According to detailed balance with unit sticking on RPBE//rev-vdW-DF2, MoHCp(CO)3 adsorbed on Mo(110) (remark: the same calculation in rev-vdW-DF2 missed its lab check on binding energies; some starts fell apart, so it may be short-lived) has a log10(k_des/s⁻¹) at 200 °C of -10.5, a log10(k_des/s⁻¹) at 300 °C of -5.0 and a log10(k_des/s⁻¹) at 400 °C of -1.2.
At the r2SCAN+rVV10//rev-vdW-DF2 level, B4 ZnO (remark: not checked against measurements; has imaginary modes) shows an enthalpy of formation at 298 K from solid Zn and O2 gas at 1 bar (harmonic approximation) of -1.663 eV atom⁻¹.